indium gallium arsenide (In6GaAs7) [#146] was studied in MACE-MPA-0 (machine-learned potential), where its mean atomic volume equals 29 Å3/atom. MgPb4S5 [R-3m] (-1.5% uniaxial strain along [11-20]) was studied in r2SCAN meta-GGA, where its calculated smallest direct gap equals 0.945 eV. Within GGA-PBEsol, ReSrTeO6 [#149] is found to have a net spin moment of 0.1 μ_B/atom. In3BN3P [#8] was studied in TPSS, where its mean density of states in a window of roughly ±0.2 eV centred on EF equals 0.060 states/eV per atom. tungsten nitride (W2N3) [#194] was studied in r2SCAN+D3(BJ), where its mean atomic volume equals 11 Å3/atom. Within r2SCAN meta-GGA, iron cobalt nickel germanide (Fe2CoNiGe8) [#71] (-0.8% biaxial strain in the (010) plane) is found to have a mean density of states in a window of roughly ±0.4 eV centred on EF of 0.266 states/eV per atom, a degree of spin polarisation around EF of 37.41 % and a maximum atom-resolved spin moment of 0.983 μB. Within GGA-PBEsol, CdBeGeO4 [#82] is found to have a low-frequency dielectric constant of 8. Within r2SCAN+SOC, Mo3CAs [#63] (+1% biaxial strain in the (001) plane) is found to have a mean density of states in a window of roughly ±0.2 eV centred on EF of 0.739 states/eV per atom, a strain energy Es of 2.744 meV/atom and a direction-averaged in-plane stress σip (positive for tension) of 3.134 GPa. C6H5FN2 [P-1] was studied in DD-RSH-CAM, where its calculated smallest direct gap equals 6.416 eV. intermetallic Ti3Pt4Bi4 [#121] was studied in PET-OMAD-S (machine-learned potential), where its elastic stiffness constant C44 equals 39.97 GPa, its νH equals 0.356, its longitudinal wave velocity of the polycrystalline aggregate equals 3.647 km/s, its isotropic aggregate VS equals 1.722 km/s and its Debye temperature ΘD from the average sound velocity equals 204.3 K. zinc tin selenide (ZnSnSe3) [#148] was studied in MACE-MPA-0 (machine-learned potential), where its E_f equals -0.4 eV atom⁻¹. GaAlSb2 [Pmm2] was studied in HSE06 hybrid DFT, where its calculated VBM–CBM gap equals 1.3 eV. Mo2AuSe4 [Fd-3m] (on the lattice of Cr2AuSe4) was studied in r2SCAN meta-GGA, where its nearest-neighbor distance averaged over all atoms equals 2.499 Å and its average of the 6 shortest interatomic distances from the Mo site equals 2.562 Å. Within r2SCAN meta-GGA, ordered In0.5Ga0.25Al0.25N [#38] (+0.5% uniaxial strain along [100]) is found to have a strong-absorption onset (α = 10 μm⁻¹) of 2.813 eV, a 589 nm reflectivity of 19.45 %, a n at 589 nm of 2.538, an absorption index k at 589 nm of 0.293, a n at 193 nm of 2.390 and an absorption index k at 193 nm of 1.213. sodium magnesium aluminum selenide (NaMg2AlSe4) [#121] was studied in PET-OMat-S (machine-learned potential), where its minimum optical phonon frequency ω_min at the Γ point (imaginary modes negative) equals 63.21 cm-1. strontium chromium sulfide (SrCrS2) [#129] was studied in DFT-LDA, where its mean atomic volume equals 20 Å3/atom. β-BeO (-2% uniaxial strain along [100]) was studied in GGA-PBEsol, where its average electron effective mass equals 0.59 mₑ. Within r2SCAN+D3(BJ)-ATM, Ti4C3O [#166] is found to have a mean atomic volume of 10 Å3/atom. Within r2SCAN meta-GGA, intermetallic V3Cr5 [#123] (+1% biaxial strain in the (110) plane) is found to have an a of 2.869 Å, a cell length c of 11.68 Å, a density of 7.133 g cm⁻³, a nearest-neighbor distance averaged over all atoms of 2.455 Å, a shortest center-to-vertex distance in the V coordination polyhedron of 2.480 Å and a d_max from V to its first coordination shell of 2.556 Å. Within HISS, intermetallic Co3RuAg6Cu6 [#6] (+1% uniaxial strain along [100], other dimensions held) is found to have a calculated VBM–CBM gap of 0.0 eV. In2MoSbO8 [#65] was studied in WC, where its net spin moment equals 0.1 μ_B/atom. manganese cadmium germanide (Mn3CdGe2) [#191] was studied in r2SCAN meta-GGA, where its mean density of states in a window of roughly ±0.2 eV centred on EF equals 0.422 states/eV per atom, its degree of spin polarisation around EF equals -34.01 % and its maximum atom-resolved spin moment equals 3.322 μB. Within HSE06 hybrid DFT, KMgBiF6 [P312] (at 3 GPa) is found to have a calculated VBM–CBM gap of 5.7 eV. Within HSE06 hybrid DFT, ordered Sn0.1Ge0.3Si0.6 [#44] (+2.25% shear strain between [001] and [010]) is found to have a nearest-neighbor distance averaged over all atoms of 2.399 Å, a shortest center-to-vertex distance in the Ge coordination polyhedron of 2.392 Å and a d_max from Ge to its first coordination shell of 2.589 Å.